formula & symmetry & system & theory & remark & result \\
\hline
InLa3 & - & thin (111)-oriented layer, roughly 9 angstroms thick & optB88-vdW & - & density of states within about 0.2 eV of the Fermi level 1.426 states/eV per atom \\
Sc4YN5 & C2/m & (100) surface, 18.8 Å film & GGA-PBE & - & ionization potential 3.81 eV \\
tetragonal Co2Si2Zr & No. 139 & - & GGA-PBEsol & - & lattice constant a 3.709 Å; lattice constant c 9.607 Å; density 6.666 g/cm³; mean distance to the nearest neighbour 2.355 Å; shortest distance between two atoms 2.226 Å \\
tetragonal Cd2SeTe & No. 115 & neutral cadmium vacancy (V_Cd), relative to the pure elements, supercell of 32 atoms & r²SCAN & doubtful & defect formation energy 3.08 eV \\
HfVSi & P4/nmm & (100) surface, 3.6 Å film & DFT-LDA & - & density of states within about 0.2 eV of the Fermi level 1.298 states/eV per atom \\
monoclinic HfSe4Ta & No. 10 & nanosheet, 1L nanosheet & DFT-LDA & doubtful & density of states within about 0.2 eV of the Fermi level 0.358 states/eV per atom \\
VBGe2 & P3m1 & - & GGA-PBEsol & - & energy of formation 0.31 eV per atom \\
stranskiite (As2CuO8Zn2) & - & (001) facet, 12.6 Å slab & r²SCAN & - & net moment 0.08 μB per atom \\